First-principles data

rev-vdW-DF2 gives carbon adatom on CO-precovered iridium (211) (9.1 × 10¹⁴ CO per cm²) (supercell area of 1.09 nm²) a shortest C–Ir bond length between adsorbate and surface of 2.00 angstrom.